1. LaCrH6 (R-3m): DD-r2SCANH (remark: not the ground state) calculated E<sub>g</sub> 1.93 eV
2. hexagonal Hf<sub>5</sub>Sb<sub>4</sub> (P6<sub>3</sub>/mcm): optB88-vdW calculated E<sub>g</sub> 0.00 eV
3. monoclinic Bi<sub>2</sub>Sr<sub>2</sub>O<sub>2</sub>Se<sub>3</sub> (C2/m): B1WC calculated E<sub>g</sub> 1.88 eV
4. monoclinic Sc<sub>4</sub>SbTe<sub>4</sub> (C2/m), -2% uniaxial strain along [001]: hybrid DFT (HSE06) calculated E<sub>g</sub> 0.00 eV
5. CdScAlS2Te2 (C2): DFT (r2SCAN) calculated E<sub>g</sub> 2.02 eV
6. cubic AlAgPtRh (F-43m), at 15 GPa: TM calculated E<sub>g</sub> 0.00 eV
7. Fe10MnCo (P-1): HISS calculated E<sub>g</sub> 0.00 eV
8. BePbN2 (I-42d): hybrid DFT (HSE06) calculated E<sub>g</sub> 1.23 eV
9. Ir3Si (I4/mcm): DFT (PBEsol) calculated E<sub>g</sub> 0.00 eV
10. triclinic TiSOCl<sub>6</sub> (P-1), -1% biaxial strain in the (001) plane: HSEsol calculated E<sub>g</sub> 3.59 eV
11. tetragonal TiZn<sub>2</sub>O<sub>4</sub> (P4<sub>3</sub>22), +1.5% biaxial strain in the (001) plane: DSH calculated E<sub>g</sub> 5.41 eV; vs experiment: unstrained TiZn2O4 (cubic inverse spinel, Fd-3m): optical gap 3.56 eV (direct Tauc plot, phase assigned within multiphase powder, diffuse reflectance Tauc plot)
12. trigonal MoRu<sub>2</sub>TiN<sub>4</sub> (P-3m1), at 6 GPa: DFT (PBEsol) calculated E<sub>g</sub> 0.00 eV
13. trigonal RuCrV<sub>2</sub>N<sub>4</sub> (P3m1), -1.2% uniaxial strain along [1-100]: DFT (r2SCAN) calculated E<sub>g</sub> 0.00 eV
14. SrPtBr6 (R-3m): HSE06+D3 calculated E<sub>g</sub> 2.11 eV
15. monoclinic Mg<sub>4</sub>Te<sub>2</sub>I<sub>3</sub>Br (Cm): HSE06+D3(BJ) calculated E<sub>g</sub> 2.23 eV
16. orthorhombic InSbO<sub>4</sub> (Cmmm), on the lattice of BiSbO4: HSE12s calculated E<sub>g</sub> 1.40 eV